Computed values

Compound	Space group	Case	Theory	Isotropic ¹¹B hyperfine coupling constant [MHz]	Axial part b of the boron-11 hyperfine tensor (where A∥ = a + 2b) [MHz]	¹¹B quadrupolar coupling constant CQ [MHz]	net spin within the atom's Voronoi cell [electrons]
BN	F-43m	Cu on B's site, charge 0, spin 1, about C2v symmetry, nucleus: B with 4 N at 1.54 to 1.57 Å, 2.59 Å from the atom with the most spin, mean of 2 alike	PBEsol on HSE06 geometries	-2.81	1.09	-0.19	0.005